[r2SCAN molecular dynamics] molybdenum(IV) sulfide, recoiling S atom, 2H polytype, bonded to 3 Mo, 150-atom cell at 0 K, at r2SCAN+rVV10's lattice, kicked along [-0.11 -0.89 1 -0.55], 104° from pointing at a bonded neighbour, on a line that passes 1.1 Å from the S atom 4.7 Å ahead, one trajectory after a recoil of 14.3 eV: primary knock-on atom (PKA) kinetic energy Ek at a simulation time of 39.93 fs = 3.97 eV, primary knock-on atom (PKA) kinetic energy Ek at a simulation time of 61.12 fs = 1.29 eV, primary knock-on atom (PKA) kinetic energy Ek at a simulation time of 90.46 fs = 1.49 eV, primary knock-on atom (PKA) kinetic energy Ek at a simulation time of 132.38 fs = 1.28 eV, primary knock-on atom (PKA) kinetic energy Ek at a simulation time of 200.55 fs = 0.40 eV, primary knock-on atom (PKA) kinetic energy Ek at a simulation time of 295.64 fs = 0.54 eV